Computed values

crystal, case, theory, remark, result
TiN(001)/a-ZrO2/TiN(001) MIM structure, mean line of the regular O atoms 3 to 5.5 Å from the metal in the amorphous ZrO2 in a stack, r2SCAN ΔSCF, "one small model of the interface; the stack has a lower, rebuilt form; the oxide's binding energies are probably too high", BE(O 1s) from the Fermi level after calibration against a single measured line 530.84 eV
the gas-phase dissociation PhEt → CH2Ph + CH3, parent molecule: ethylbenzene, PBE0-D3(BJ)//ωB97X-D3(BJ), not checked against measurements, bond dissociation energy D_0 3.19 eV